[HSE06-D3(BJ)//r2SCAN+rVV10] α-cristobalite SiO2(101) with single silanols (one OH per surface Si) at 4.9 per nm², reaction O-HfI3* + NH3 → O-HfI2(NH2)* + HI (co-reactant's ligand exchange; following O-H* + HfI4 → O-HfI3* + HI; the grafted Hf is bonded to one O and one OH of the surface), surface supercell of 1.63 nm² (remark: not checked against measurements): reactant adsorption energy (negative if bound) = -1.20 eV, reaction energy from separated reactants to separated products = 0.94 eV, best-site reaction energy including product desorption, from separated reactants to separated products (best of the sites found) = 0.78 eV, E(adsorbed products) − E(separated reactants), before desorption = 0.31 eV, E_des (product) = 0.64 eV
[RPBE//r2SCAN+rVV10] Si(001)-(2×1):H with rebonded SB steps, reaction BCl3(g) + H* → BCl2* + HCl(g) (exchange with a surface group; the two bonds swap partners) at a surface Si atom that is rebonded to a step, surface supercell of 4.73 nm² (remark: not checked against measurements): reactant adsorption energy (negative if bound) = 0.26 eV, reaction energy from separated reactants to separated products = 0.93 eV, E(adsorbed products) − E(separated reactants), before desorption = 1.19 eV, E_des (product) = -0.26 eV
[RPBE//r2SCAN+rVV10] hydrogen-passivated (2×1) reconstruction of the silicon (001) surface, outside the reaction site, reaction Si2H6(g) → SiH3* + SiH3* (dissociative adsorption; SiH3 goes to the Si atom and SiH3 to the Ge atom) at the two atoms of one dimer (bare Si and bare Ge), surface supercell of 2.36 nm² (remark: not checked against measurements): reactant adsorption energy (negative if bound) = 0.25 eV, reaction energy relative to the separated reactants = -1.54 eV
[RPBE//r2SCAN+rVV10] H-terminated Si(001)-(2×1) with one subsurface P atom directly below the reaction site, reaction PH3(g) + H* → PH2* + H2(g) (exchange with a surface group; the two bonds swap partners) at a surface Si atom, surface supercell of 2.36 nm² (remark: not checked against measurements): reactant adsorption energy (negative if bound) = 0.20 eV, reaction energy from separated reactants to separated products = -0.03 eV, E(adsorbed products) − E(separated reactants), before desorption = -0.04 eV, E_des (product) = 0.00 eV
[r2SCAN+rVV10] clean Ge(001)-2×1, reaction SiH3CH3(g) → SiH2CH3* + H* (dissociative adsorption) at the two atoms of one dimer (bare Ge and bare Ge), 2.56 nm² cell (remark: not checked against measurements): reactant adsorption energy (negative if bound) = -0.50 eV, reaction energy relative to the separated reactants = -1.61 eV
[rev-vdW-DF2//r2SCAN+rVV10] adsorbate-free GaN(10-10), reaction AsH3(g) → AsH2* + H* (dissociative adsorption; AsH2 goes to the Ga atom and H to the N atom) at two bonded surface atoms (bare Ga and bare N), surface supercell of 1.32 nm² (remark: not checked against measurements): reactant adsorption energy (negative if bound) = -0.73 eV, reaction energy relative to the separated reactants = -2.36 eV
[HSE06-D3(BJ)//r2SCAN+rVV10] adsorbate-free Si(001)-2×1 with one C atom on the nearest crystallographically similar top site not bonded to the site, reaction SiH3CH3(g) → SiH2CH3* + H* (dissociative adsorption) at the two atoms of one dimer (bare Si and bare Si), surface supercell of 2.36 nm² (remark: not checked against measurements): reactant adsorption energy (negative if bound) = -0.65 eV, reaction energy relative to the separated reactants = -2.43 eV
[HSE06-D3(BJ)//r2SCAN+rVV10 with a CCSD(T) cluster correction] β-Si3N4(0001) with 6.0 NH2 and 6.0 NH per nm², reaction N-SiH(NMe2)2* + NH2 → N-Si(NMe2)2* + NH3 (hydrogen abstraction by a radical; following N-H* + SiH(NMe2)3 → N-SiH(NMe2)2* + HNMe2; the grafted Si is bonded to one NH of the surface), 1.50 nm² cell (remark: not checked against measurements; no other adsorption site was searched): E_ads before reaction (negative = bound) = -0.08 eV
[ωB97M-V//r2SCAN+rVV10] fluorinated monoclinic HfO2(-111), with 18.3 F per nm², ligand transfer F* + GeCl4 → Cl* + GeFCl3, which hands Cl to a top Hf atom (originally bonded to 5 F and 3 O), 1.31 nm² cell (remark: not checked against measurements; the starting site has a lower form; the surface is metastable, as it has a lower form): reactant adsorption energy before reaction (negative means binding) = -0.53 eV, energy of the adsorbed products relative to the separated reactants, before desorption = 0.07 eV, reaction energy ΔE = E(separated products) − E(separated reactants), lowest-energy surface structure found = 0.48 eV